DFT results

- Ga3Al2P3As2 (R3m): SCAN average electron effective mass 0.36 m_e
- alpha-quartz GeO2 (P3221): mBJ average electron effective mass 0.53 m_e
- Al2TiO5 (Cmc21): GGA-PBEsol (remark: doubtful) average electron effective mass 2.75 m_e
- triclinic ScInSiGeO7 (P1), +2.4% biaxial strain in the (001) plane: GGA-PBE average electron effective mass 0.43 m_e
- titanium(IV) oxide(B) (C2/m), +3% biaxial strain in the (001) plane: GFN1-xTB (tight binding) (remark: doubtful) average electron effective mass 2.84 m_e; vs expt.: unstrained TiO2 (anatase, I41/amd): electron mass 1 m_e (approximate)
- Ge3Si3N8 (R3), -3.6% uniaxial strain along [0001]: PBEsol+D3(BJ) average electron effective mass 0.41 m_e
- AlBNAs (P-6m2): PBE+D3 average electron effective mass 0.24 m_e
- tetragonal Cs2PbGeI6 (P4/mmm), at 3 GPa: GGA-PBE average electron effective mass 0.10 m_e
- monoclinic MgZn3O4 (Cm), -1% uniaxial strain along [001]: GGA-PBE average electron effective mass 0.21 m_e
- hexagonal MgZnO2 (P-6m2), -1.5% biaxial strain in the (10-10) plane: GGA-PBEsol average electron effective mass 0.24 m_e
- hexagonal Cd2Cl3Br (P-6m2): r²SCAN average electron effective mass 0.28 m_e
- KBiHf2O6 (I-42m): r2SCAN+rVV10 average electron effective mass 0.47 m_e
- rhombohedral Al4P3As (R3m), +1% uniaxial strain along [11-20], other dimensions held: WC (remark: doubtful) average electron effective mass 0.33 m_e
- BaHfO2S (P4/mmm): GGA-PBEsol average electron effective mass 0.38 m_e
- rhombohedral Al2CS (R3m): GGA-PBEsol average electron effective mass 0.32 m_e
- Al5Sb3As2 (I-4m2): GGA-PBEsol average electron effective mass 0.13 m_e
- monoclinic Sn2SSe3 (C2/m): PBE+D3(BJ) (remark: doubtful) average electron effective mass 0.28 m_e
- α-germanium(II) selenide (Pnma), -3% uniaxial strain along [001]: rev-vdW-DF2 average electron effective mass 0.23 m_e
- tetragonal CsRbH2 (P4/mmm): GGA-PBEsol average electron effective mass 0.38 m_e
- tetragonal CaTiO3 (I4/mcm), -3% uniaxial strain along [110]: GGA-PBEsol (remark: doubtful) average electron effective mass 0.83 m_e
- MgZn5S4Te2 (P3m1), +4.5% biaxial strain in the (0001) plane, other dimensions held: GGA-PBEsol (remark: doubtful: the gap is so narrow that the bands may be inverted) average electron effective mass 0.12 m_e
- trigonal Al3SbAs2 (P3m1), -3% biaxial strain in the (0001) plane: GGA-PBE average electron effective mass 0.32 m_e
- orthorhombic LiGeNO (Pca21): mBJ average electron effective mass 0.50 m_e
- PbAs2Nb2O9 (I4/mmm): PBE+D3(BJ) average electron effective mass 0.46 m_e